First-principles data

With HSE06, we obtain for Al-site Mg paired with Al-site Ca in AlN (charge +1, spin 3/2, about Cs symmetry, nucleus: N with 3 Al at 1.90 to 1.95 Å and 1 Ca at 2.23 Å, 3.76 Å from the atom with the most spin, mean of 2 alike) (remark: a state with opposed spins is lower; the ground state is unsure) a nitrogen-14 hyperfine interaction tensor eigenvalue closest to zero of -4.21 MHz, a principal component of A(¹⁴N) with the second-largest magnitude of -4.27 MHz, a principal ¹⁴N hyperfine coupling constant of largest magnitude of 31.2 MHz and a core spin-polarisation contribution to the ¹⁴N Fermi contact term of -11.7 MHz. With HSE06, we obtain for Mg on B's site next to a vacancy of N in BN in F-43m (charge -1, spin 1/2, about Cs symmetry, nucleus: N with 4 B at 1.54 to 1.58 Å, 1.54 Å from the atom with the most spin, mean of 2 alike) a nitrogen-14 hyperfine interaction tensor eigenvalue closest to zero of 4.72 MHz, a principal component of A(¹⁴N) with the second-largest magnitude of 4.84 MHz, a principal ¹⁴N hyperfine coupling constant of largest magnitude of 10.1 MHz and a core spin-polarisation contribution to the ¹⁴N Fermi contact term of -0.82 MHz.